Formula, Space group, Case, Theory, Remark, Common logarithm of the diffusion constant in m² s⁻¹ at 100 °C, Common logarithm of the diffusion constant in m² s⁻¹ at 400 °C, Common logarithm of the diffusion constant in m² s⁻¹ at 800 °C, Apparent activation energy of the diffusion coefficient at 400 °C [eV], log₁₀[D₀/(m² s⁻¹)] at 400 °C
TaN, "P-62m, No. 189", "diffusion of interstitial O, in-plane (001) diffusion, fastest direction, O kicking N out of its site", r2SCAN+rVV10 + harmonic transition-state theory on rescaled r2SCAN geometries and vibrations, not checked against measurements; a lower path may have been missed, -73.0, -42.7, -28.6, 5.04, -5.0
TiAl, "P4/mmm, No. 123", "diffusion of interstitial Br, along the [001] axis of maximum diffusivity", PBEsol + harmonic transition-state theory on rescaled r2SCAN geometries and vibrations, "not checked against measurements; run without spin, though r2SCAN would give the crystal moments; most of the impurity would be trapped at vacancies, so a measured diffusivity would be lower", -29.6, -19.0, -14.1, 1.77, -5.8